{"formula": "Bi1 Ni1 Sn1", "sg": "R-3m, no. 166", "xc": "SevenNet-l3i5 (machine-learned potential)", "remark": "without LO-TO splitting", "highest Γ-point phonon frequency [cm-1]": 182}